Computed values

Calculations on the reaction Ru(chd)(CO)2* + H2 → Ru(chd)(CO)(H2)* + CO (with the co-reactant's H-H bond parted) on amorphous SiO2 with 4.1 OH per nm², carrying the product of Ru(chd)(CO)3 → Ru(chd)(CO)2* + CO (1.45 nm² surface unit cell, gas-phase pressure of 10 Pa) with transition-state theory on r²SCAN+rVV10 (remark: not checked against measurements; a higher saddle may lie on the way; one patch of a glass that a learned potential made; the precursor's own reaction is doubtful; the slab has a lower form) yield a log10 of the prefactor of the reaction from the adsorbed state in s⁻¹ (250 °C) of 10.3 and a log10 of the rate constant of the reaction from the adsorbed state in s⁻¹ (250 °C) of -2.5.

Calculations on the reaction [C5H6O2]H* + RuCp2 → [C5H6O2]Ru(C5H5)* + CpH (RuCp2 = bis(cyclopentadienyl)ruthenium) at a full inhibitor layer of acetylacetone (enol) (bound by Hacac → C5H7O2* + ½ H2; 2.5 per nm²) on pristine Ru(0001) (1.57 nm² surface unit cell, gas-phase pressure of 10 Pa) with transition-state theory on r²SCAN+rVV10 (remark: not checked against measurements; with estimated vibrations) yield a log10 of the prefactor of the reaction from the adsorbed state in s⁻¹ (250 °C) of 12.1 and a log10 of the rate constant of the reaction from the adsorbed state in s⁻¹ (250 °C) of -11.4.

With transition-state theory on r²SCAN+rVV10, we obtain for the reaction C2H5O* + H2O → EtOH + OH* at a full inhibitor layer of ethanol (bound by EtOH → C2H5O* + ½ H2; 6.7 per nm²) on bare W(110) (1.48 nm² cell, gas at 10 Pa) (remark: this method missed its lab check on layers' densities and losses; includes a rearrangement of the surface) a log10 of the prefactor of the reaction from the adsorbed state in s⁻¹ (250 °C) of 12.8 and a log10 of the rate constant of the reaction from the adsorbed state in s⁻¹ (250 °C) of 13.0.

Calculations on the reaction RuO4 → RuO4* (in which the surface's Si-N bond parts) at a full inhibitor layer of pivalic acid (bound by tBuCOOH + NH2* → C5H9O2* + NH3; 3.4 per nm²) on amorphous Si3N4 surface with 4.3 NH2 nm⁻² and 4.3 NH nm⁻² (1.16 nm² surface unit cell, gas-phase pressure of 10 Pa) with transition-state theory on r²SCAN+rVV10 (remark: not checked against measurements; a structure isn't fully relaxed; from a constrained structure, not a true saddle; its edge-sharing tetrahedra may be unusually reactive; its electronic state is in doubt; one patch of a glass that a learned potential made; other bonds change too; the slab has a lower form; with estimated vibrations) yield a log10 of the prefactor of the reaction from the adsorbed state in s⁻¹ (250 °C) of 12.3 and a log10 of the rate constant of the reaction from the adsorbed state in s⁻¹ (250 °C) of -25.3.

Calculations on the reaction [C5H5N]* + MoO2Cl2 → [C5H5N]·MoO2Cl2 at a full inhibitor layer of pyridine (bound by pyridine → pyridine*; 0.9 per nm²) on amorphous Al2O3 with 7.2 OH per nm² (1.11 nm² cell, gas at 10 Pa) with transition-state theory on r²SCAN+rVV10 (remark: not checked against measurements; one patch of a glass that a learned potential made; the slab has a lower form; with estimated vibrations) yield a log10 of the prefactor of the reaction from the adsorbed state in s⁻¹ (400 °C) of 13.2 and a log10 of the rate constant of the reaction from the adsorbed state in s⁻¹ (400 °C) of 0.1.